* substitutional tungsten at the Hf site in the 180° polarization domain wall lying on (010) in Pca2_1 Hf₀.₅Zr₀.₅O₂, tetragonal pattern preserved, polar layers aligned, layered cation ordering alternating along c, charge state +2, defect at (0, 0, 0) in the nonpolar parent cell, one defect per 53 Å² of wall area: r2SCAN+rVV10 smallest W bond length, most stable domain-wall configuration 1.83 angstrom, net atomic charge of W from Bader analysis, most stable site at the DW 3.16 e, d_min(W) in the preferred domain 1.82 angstrom, Bader charge on W in the energetically favored domain 3.15 e